MgHg2ZnTe4 (P3m1)
functional: PET-OMAD-S (machine-learned potential)
lowest zone-center optical phonon frequency (negative if imaginary): 16.49 cm-1

V6C3N (R3, #146)
functional: PET-MAD-S 1.6 (machine-learned potential)
lowest zone-center optical phonon frequency (negative if imaginary): 163.1 cm-1

UFe2Si2 (I4/mmm, #139), biaxial ε∥ = +1.5%, (001) plane
functional: PBEsol
lowest zone-center optical phonon frequency (negative if imaginary): 97.35 cm-1

Li3Y3AgCuZn (P-6, #174)
functional: PET-OMat-S (machine-learned potential)
lowest zone-center optical phonon frequency (negative if imaginary): 69.23 cm-1

CuAsN2 (I-42d)
functional: PBEsol+D3
lowest zone-center optical phonon frequency (negative if imaginary): 83.46 cm-1

Sc3TiO (Pm-3m, #221)
functional: PBEsol
remark: not the ground state
lowest zone-center optical phonon frequency (negative if imaginary): 185.4 cm-1

BeCdSnO4 (I-4)
functional: SevenNet-0+D3(BJ) (machine-learned potential)
lowest zone-center optical phonon frequency (negative if imaginary): 103.2 cm-1

CdAl2O4 (P-42m, #111)
functional: PBEsol
lowest zone-center optical phonon frequency (negative if imaginary): 112.5 cm-1
average electronic part of the relative permittivity: 3.307
direction-averaged n(0): 1.819
birefringence Δn (ne − no): 0.042